1. bond cleavage in COH* yielding CO* + H* on ε-TaN(10-11) terminated by N atoms: harmonic transition-state theory on RPBE//rev-vdW-DF2 log10 kf(200 °C) in s⁻¹ 8.2, log10 kf(300 °C) in s⁻¹ 9.0, log10 kf(400 °C) in s⁻¹ 9.6, log10 of the reverse rate constant in s⁻¹ at 300 °C, per site at unit coverages 1.8
2. bare Cu(111) slab, reaction SiMe2(C2H4CF3)(NMe2) → C7H15F3NSi* + H* (by C-H scission; SiMe2(C2H4CF3)(NMe2) = (dimethylamino)dimethyl(3,3,3-trifluoropropyl)silane), 0.88 nm² cell: r²SCAN+rVV10 (remark: this method missed its lab check on barriers; crowded by its periodic images) activation barrier from the adsorbed state 1.01 eV, transition-state energy referenced to the reactants at infinite separation -0.12 eV
3. isolated neutral Si–Xe diatomic system, lowest electronic state found, spin-unrestricted: scalar-relativistic r²SCAN net unpaired electron count at an internuclear distance of 1.2 Å 2, net unpaired electron count at an internuclear distance of 1.3 Å 2, net unpaired electron count at an internuclear distance of 1.4 Å 2, net unpaired electron count at an internuclear distance of 1.5 Å 2, net unpaired electron count at an internuclear distance of 1.6 Å 2, net unpaired electron count at an internuclear distance of 1.8 Å 2
4. one adsorbed Ni atom on an Mo(110) substrate: RPBE (remark: the same calculation in r2SCAN+rVV10 missed its lab check on barriers) Ed (hopping, easiest direction) 0.380 eV
5. Pca2₁ ZrO2 with 3.12% Cd on cation sites, compensated by vacancies on 1.56% of O sites, stress-free, one quasi-random Zr31CdO63 cell, single domain, axis 1 the long one and 3 along the polarization as counted from fluorite: DFT-HSE06 (remark: not checked against measurements) elastic stiffness constant C11 340 GPa, elastic stiffness constant C22 386 GPa, elastic stiffness constant C33 387 GPa, elastic stiffness constant C23 129 GPa, elastic stiffness constant C13 103 GPa, elastic stiffness constant C12 133 GPa
6. HfB2 (hafnium diboride) (P6/mmm), hafnium-site ruthenium (Ru_Hf), rich limits set by the pure elements or spontaneous vacancies, ignoring other compounds: optB86b-vdW on r²SCAN geometries (remark: not checked against measurements; may not be converged with the cell's size) dissolution energy of Ru from bulk Ru (Hf-rich) 4.47 eV, dissolution energy of Ru from bulk Ru (B-rich) 1.35 eV
7. S atom elimination from MoOS upon gas-phase electron capture to leave the MoO⁻ anion: CCSD(T)//ωB97X-D3(BJ) (remark: not checked against measurements; some of this molecule's thresholds have a large triples correction; a ground state's spin is unsure) reaction threshold energy from thermochemistry at 0 K 3.57 eV
8. reaction (Cp)* → cyclo[CCHCHCHCH]* + H* on Si-terminated TiSi(210) (axes b < c < a): r²SCAN+rVV10//rev-vdW-DF2 (remark: the same calculation in rev-vdW-DF2 missed its lab check) ETS − EIS, with the adsorbed reactant as initial state 1.51 eV
9. GaAs (F-43m) at a substitutional Zn doping level of 6.9×10²⁰ cm⁻³ (Ga-site dopant fraction x = 3.12%), periodic array of neutral dopants, at the undoped r2SCAN lattice, no spin-orbit coupling: TASK on r²SCAN geometries (remark: not checked against measurements) depth of the Fermi level below the VBM (pristine host, same hole density, compensating jellium) 0.235 eV
10. interstitial O in a stack of amorphous ZrO2 between TiN(001) electrodes with 5.2 more O per nm², 9.1 Å from the electrode's outer plane at interface 2, in the amorphous ZrO2, 8.6×10¹³ per cm²: DFT-HSE06 (remark: one site in one model; the defect moves or rebonds away from this site) stable charge state for EF at the electrode Fermi level -2 e, Bader electron transfer from the defect to the electrode -0.70, length of the shortest bond formed by the O atom, with Zr 1.96 Å, Q_Bader(O) -1.30 e
11. anatase phase of TiO2, (112) film at -3% biaxial strain, space group C2/c, the ideal anatase cell's axes a ≤ b, single domain at 0 K and fixed strain: DFT-PBEsol (remark: the same calculation in r2SCAN+rVV10 missed its lab check) out-of-plane dielectric constant between fields of ±1 MV/cm 62.0, field-induced polarization perpendicular to the film at 1 MV/cm 5.40 μC/cm², energy stored per unit volume at a through-thickness field of 1 MV/cm 2.69 J/cm³
12. gas-phase dissociative ionization e⁻ + GeCl4(NMe3) → GeCl3(NMe3) + Cl⁺ + 2 e⁻: r²SCAN-D4//ωB97X-D3(BJ) (remark: not checked against measurements) reaction threshold energy from thermochemistry at 0 K 16.14 eV
13. amorphous 1:3:6 indium-gallium-zinc oxide, Zn atom (with a share of the trapped electrons; neighbours O at 1.94, 2.02 and 2.49 Å; nearest metal Zn at 2.49 Å; 4.71 Å from the defect) at an O vacancy holding one H (charge -1; as H on metal; the missing O was bonded to 1 In and 2 Zn; nearest metals Zn at 1.8 Å, In at 2.1 Å, Zn at 2.8 Å, Zn at 2.8 Å and Zn at 3.0 Å): DFT-r2SCAN (remark: a learned potential made the glass; it may ionize in a larger cell; metals trap two of the electrons, and in HSE06 such forms are almost never as stable as charge +1) ns(defect) − ns(no defect) within the same atom's sphere 0.10
14. Al (aluminum) (Fm-3m), Ru_Al-N_i pair, 108-site supercell, 3.45 Å apart, sharing 2 host neighbours, N beside 4 Al: DFT-r2SCAN minimum N-Al distance 1.83 Å
15. an adatom of Na on free-standing monolayer h-BN: DFT-HSE06 (remark: the conduction band edge is a weakly bound state; such values missed their lab check) charge-state transition level (+/0) under the CBM 2.95 eV
16. reduced-density amorphous InGaZnO4 (ρ = 5.53 g cm⁻³), O atom (neighbours Zn at 1.88 Å (which has 2 O), Zn at 1.90 Å (4 O), In at 2.14 Å (5 O); 3.37 Å from the defect) at an O vacancy holding one H (charge 0; as H on metal; the missing O was bonded to 2 In, 1 Ga and 1 Zn; nearest metals Zn at 1.6 Å, In at 2.1 Å, In at 2.7 Å, Ga at 3.2 Å and Zn at 3.5 Å): LAK on r²SCAN geometries (remark: a learned potential made the glass; this form is never the stable one in HSE06) s-like net spin within the atom's PAW radius 0.004 electrons, p spin population ρp inside the atom's PAW sphere 0.054 electrons
17. monoclinic (P21/c) HfO2 with Nb on 3.12% of cation sites and N on 1.56% of anion sites, stress-free, one quasi-random Hf31NbO63N cell: DFT-PBEsol (remark: not checked against measurements) ⟨ε∞⟩ 5.07
18. Re (rhenium) (P63/mmc), substitutional molybdenum dopant (Mo_Re): optB86b-vdW on r²SCAN geometries (remark: not checked against measurements) Mo defect formation energy (reference: elemental bulk Mo) 0.46 eV
19. bare Rh(111), surface Rh atom (bonded to 2 H and 9 Rh; 0.1 Å above the adsorbate-free surface's top heavy atom; one of 2 alike) beside reacted Si2H6 (split into H2Si2 (on Rh) and 4 × H (on Rh)), coverage 1.01 per nm²: r²SCAN on r²SCAN+rVV10 geometries (remark: other products may be lower) ground-state Bader charge of Rh 0.04 e, Bader atomic charge q(Rh) in the core-hole final state, hole charge counted -0.09 e
20. isolated neutral Mg–Re diatomic system, lowest electronic state found, positive if the Re end is positive: scalar-relativistic r²SCAN μ(R = 0.6 Å) 1.00 D, μ(R = 0.7 Å) 1.68 D, μ(R = 0.8 Å) 0.96 D, μ(R = 0.9 Å) 0.65 D, μ(R = 1 Å) -1.01 D, μ(R = 1.1 Å) -1.27 D
21. electron-impact ion-pair formation from gas-phase GeFCl3 giving GeCl3⁺ and F⁻: r²SCAN-D4//ωB97X-D3(BJ) (remark: not checked against measurements) reaction threshold energy from thermochemistry at 0 K 10.30 eV
22. the reaction H2O* + Cl* → HCl* + OH* on Al-terminated γ-TiAl(110): harmonic transition-state theory on rev-vdW-DF2 (remark: this method missed its lab check on barriers; a lower minimum lies just before the saddle) log10 of the forward rate constant in s⁻¹ at 200 °C, per site at unit coverages 7.4, log10 of the forward rate constant in s⁻¹ at 300 °C, per site at unit coverages 8.1, log10 of the forward rate constant in s⁻¹ at 400 °C, per site at unit coverages 8.5
23. bare Co(0001), reaction Ru(tmm)(CO)3 → Ru(tmm)(CO)2* + CO* (Ru(tmm)(CO)3 = tricarbonyl(trimethylenemethane)ruthenium) at a full inhibitor layer of acetic acid (bound by AcOH → C2H3O2* + ½ H2; 6.8 per nm²), less one molecule per cell,, 1.47 nm² cell: rev-vdW-DF2//r²SCAN+rVV10 (remark: not checked against measurements; from a constrained structure, not a true saddle; the inhibitors move aside, over an unknown barrier; the top may be a constrained point on the way into the layer) transition-state energy referenced to the reactants at infinite separation 1.91 eV, shift of the transition-state energy by the inhibitor, inhibited less uninhibited surface, each at its best site 4.32 eV
24. LaF3(0001), reaction La(DME)* + 3 F* → La vacancy + LaF3(DME)(g) (DME = 1,2-dimethoxyethane) at a top La atom (originally bonded to 9 F), 1.33 nm² cell: ωB97M-V//r²SCAN+rVV10 (remark: not checked against measurements) energy required for desorption of the etch product 6.22 eV